{"formula": "monoclinic (P21/c) Hf0.5Zr0.5O2 with Gd on 6.25% of the cation sites and compensating vacancies on 1.56% of the O sites", "case": "clamped to the polar phase's (001) plane at +2% biaxial strain, in its own lowest orientation, one quasi-random Hf15Zr15Gd2O63 cell", "xc": "LDA", "remark": "not checked against measurements", "energy relative to the polar orthorhombic Pca2_1 film [meV per formula unit]": -62.3}
{"formula": "Hf0.5Zr0.5O2 + 3.12 at.% Sr (cation basis), orthorhombic Pbca, antipolar, with 1.56% of O sites empty to balance the dopant charge", "case": "epitaxial constraint: polar phase (111), biaxial strain -2%, orientation of lowest energy for this phase, 1 SQS, Zr16Hf15SrO63", "xc": "LDA", "remark": "not checked against measurements", "energy relative to the polar orthorhombic Pca2_1 film [meV per formula unit]": -22.9}
{"formula": "tetragonal ZrO2:Al,Ta (P42/nmc, 6.25% Al and 6.25% Ta relative to all cations)", "case": "epitaxial constraint: polar phase (001), biaxial strain -2%, orientation of lowest energy for this phase, 1 SQS, Zr28Al2Ta2O64", "xc": "PBEsol", "remark": "the same calculation in r2SCAN+rVV10 missed its lab check", "energy relative to the polar orthorhombic Pca2_1 film [meV per formula unit]": 6.7}
{"formula": "monoclinic (P21/c) HfO2 with Sc on 6.25% of the cation sites and compensating vacancies on 1.56% of the O sites", "case": "clamped to the polar phase's (111) plane at +2% biaxial strain, in its own lowest orientation, one quasi-random Hf30Sc2O63 cell", "xc": "r2SCAN+rVV10", "remark": "not checked against measurements", "energy relative to the polar orthorhombic Pca2_1 film [meV per formula unit]": -12.1}
{"formula": "antipolar Hf0.5Zr0.5O2, orthorhombic, SG 61 (Pbca)", "case": "epitaxial constraint: polar phase (101), biaxial strain +1%, orientation of lowest energy for this phase, 1 SQS, Hf16Zr16O64", "xc": "r2SCAN+rVV10", "remark": "not checked against measurements", "energy relative to the polar orthorhombic Pca2_1 film [meV per formula unit]": -12.7}
{"formula": "Y,Nb co-doped antipolar orthorhombic Pbca ZrO2 with 6.25% Y and 6.25% Nb on the cation sites", "case": "epitaxial constraint: polar phase (001), biaxial strain +2%, orientation of lowest energy for this phase, 1 SQS, Zr28Y2Nb2O64", "xc": "PBEsol", "remark": "not checked against measurements", "energy relative to the polar orthorhombic Pca2_1 film [meV per formula unit]": -14.1}
{"formula": "ZrO2:La,Ta (6.25 and 6.25 cat%, respectively) in the monoclinic P21/c phase", "case": "epitaxial constraint: polar phase (001), biaxial strain +2%, orientation of lowest energy for this phase, 1 SQS, Zr28La2Ta2O64", "xc": "HSE06 on r2SCAN+rVV10 geometries", "remark": "not checked against measurements", "energy relative to the polar orthorhombic Pca2_1 film [meV per formula unit]": -80.1}
{"formula": "monoclinic (P21/c) ZrO2 with La on 6.25% of the cation sites and compensating vacancies on 1.56% of the O sites", "case": "clamped to the polar phase's (001) plane at -1% biaxial strain, in its own lowest orientation, one quasi-random Zr30La2O63 cell", "xc": "r²SCAN", "remark": "not checked against measurements", "energy relative to the polar orthorhombic Pca2_1 film [meV per formula unit]": -15.8}
{"formula": "Hf0.5Zr0.5O2 + 6.25 at.% Er (cation basis), orthorhombic Pbca, antipolar, with 1.56% of O sites empty to balance the dopant charge", "case": "epitaxial constraint: polar phase (001), biaxial strain -2%, orientation of lowest energy for this phase, 1 SQS, Hf15Zr15Er2O63", "xc": "LDA", "remark": "not checked against measurements", "energy relative to the polar orthorhombic Pca2_1 film [meV per formula unit]": -43.5}
{"formula": "non-polar orthorhombic (Pbcn) HfO2 with N on 3.12% of the anion sites and compensating vacancies on 1.56% of the O sites", "case": "in-plane lattice fixed to that of the (111)-oriented polar phase under +2% biaxial strain, own lowest-energy orientation, Hf32O61N2 supercell", "xc": "HSE06 on r2SCAN+rVV10 geometries", "remark": "not checked against measurements", "energy relative to the polar orthorhombic Pca2_1 film [meV per formula unit]": 21.2}
{"formula": "polar orthorhombic (Pca21) Hf0.5Zr0.5O2 with Mg on 6.25% of the cation sites and compensating vacancies on 3.12% of the O sites", "case": "clamped to the polar phase's (001) plane at +2% biaxial strain, in its own lowest orientation, one quasi-random Hf15Zr15Mg2O62 cell", "xc": "HSE06 on r2SCAN+rVV10 geometries", "remark": "not checked against measurements", "energy relative to the polar orthorhombic Pca2_1 film [meV per formula unit]": -13.5}
{"formula": "tetragonal Hf0.5Zr0.5O2:Al,Ta (P42/nmc, 6.25% Al and 6.25% Ta relative to all cations)", "case": "epitaxial constraint: polar phase (001), biaxial strain 0%, orientation of lowest energy for this phase, 1 SQS, Hf14Zr14Al2Ta2O64", "xc": "PBEsol", "remark": "the same calculation in r2SCAN+rVV10 missed its lab check; the tetragonal cell is distorted, and is tetragonal only on average", "energy relative to the polar orthorhombic Pca2_1 film [meV per formula unit]": 21.4}
{"formula": "Pbcn-phase HfO2 with La substituting 6.25% of the cations, compensated by O vacancies at 1.56% of O sites", "case": "epitaxial constraint: polar phase (111), biaxial strain +1%, orientation of lowest energy for this phase, 1 SQS, Hf30La2O63", "xc": "PBEsol", "remark": "not checked against measurements", "energy relative to the polar orthorhombic Pca2_1 film [meV per formula unit]": 58.4}
{"formula": "polar Pca2₁ ZrO2 containing Ga on 6.25% of cation sites together with compensating O-site vacancies on 1.56% of O sites", "case": "epitaxial constraint: polar phase (111), biaxial strain -1%, orientation of lowest energy for this phase, 1 SQS, Zr30Ga2O63", "xc": "PBEsol", "remark": "not checked against measurements; the polar phase is strongly distorted; the best-oriented polar phase is strongly distorted", "energy relative to the polar orthorhombic Pca2_1 film [meV per formula unit]": 0.0}
{"formula": "monoclinic (P21/c) ZrO2 with N on 3.12% of the anion sites and compensating vacancies on 1.56% of the O sites", "case": "clamped to the polar phase's (001) plane at +2% biaxial strain, in its own lowest orientation, Zr32O61N2 cell", "xc": "PBEsol", "remark": "not checked against measurements", "energy relative to the polar orthorhombic Pca2_1 film [meV per formula unit]": -88.5}
{"formula": "Hf0.5Zr0.5O2 in the antipolar Pbca structure with a cation-site Sn doping level of 6.25%", "case": "epitaxial constraint: polar phase (001), biaxial strain -2%, orientation of lowest energy for this phase, 1 SQS, Hf15Zr15Sn2O64", "xc": "PBEsol", "remark": "not checked against measurements", "energy relative to the polar orthorhombic Pca2_1 film [meV per formula unit]": -39.0}
{"formula": "Hf0.5Zr0.5O2:Ce (Pca2₁, Ce on 6.25% of cation sites)", "case": "epitaxial constraint: polar phase (001), biaxial strain +3%, orientation of lowest energy for this phase, 1 SQS, Hf15Zr15Ce2O64", "xc": "LDA", "remark": "not checked against measurements", "energy relative to the polar orthorhombic Pca2_1 film [meV per formula unit]": -18.8}
{"formula": "non-polar Pbcn phase of Hf0.5Zr0.5O2 with 12.5% of the cations replaced by Ti", "case": "epitaxial constraint: polar phase (001), biaxial strain 0%, orientation of lowest energy for this phase, 1 SQS, Hf14Zr14Ti4O64", "xc": "PBEsol", "remark": "not checked against measurements", "energy relative to the polar orthorhombic Pca2_1 film [meV per formula unit]": 63.8}
{"formula": "ZrO2:La,Nb (6.25 and 6.25 cat%, respectively) in the monoclinic P21/c phase", "case": "epitaxial constraint: polar phase (001), biaxial strain 0%, orientation of lowest energy for this phase, 1 SQS, Zr28La2Nb2O64", "xc": "HSE06 on r2SCAN+rVV10 geometries", "remark": "not checked against measurements", "energy relative to the polar orthorhombic Pca2_1 film [meV per formula unit]": -32.7}
{"formula": "polar Pca2₁ HfO2 containing Y on 6.25% of cation sites together with compensating O-site vacancies on 1.56% of O sites", "case": "epitaxial constraint: polar phase (001), biaxial strain -1%, orientation of lowest energy for this phase, 1 SQS, Hf30Y2O63", "xc": "r²SCAN", "remark": "not checked against measurements", "energy relative to the polar orthorhombic Pca2_1 film [meV per formula unit]": 0.0}
{"formula": "P42/nmc-phase Hf0.5Zr0.5O2 whose cation sites are 3.12% Zn and whose O sites are 1.56% vacant, the vacancies compensating the dopant", "case": "epitaxial constraint: polar phase (001), biaxial strain 0%, orientation of lowest energy for this phase, 1 SQS, Zr16Hf15ZnO63", "xc": "r2SCAN+rVV10", "remark": "this method missed its lab check", "energy relative to the polar orthorhombic Pca2_1 film [meV per formula unit]": 38.8}
{"formula": "Sn-substituted HfO2 with the tetragonal P42/nmc structure and an Sn cation fraction of 6.25%", "case": "epitaxial constraint: polar phase (111), biaxial strain 0%, orientation of lowest energy for this phase, 1 SQS, Hf30Sn2O64", "xc": "LDA", "remark": "the same calculation in r2SCAN+rVV10 missed its lab check", "energy relative to the polar orthorhombic Pca2_1 film [meV per formula unit]": 65.6}
{"formula": "polar orthorhombic (Pca21) HfO2 with Sr on 6.25% of the cation sites and compensating vacancies on 3.12% of the O sites", "case": "clamped to the polar phase's (001) plane at -2% biaxial strain, in its own lowest orientation, one quasi-random Hf30Sr2O62 cell", "xc": "HSE06 on r2SCAN+rVV10 geometries", "remark": "not checked against measurements", "energy relative to the polar orthorhombic Pca2_1 film [meV per formula unit]": -33.2}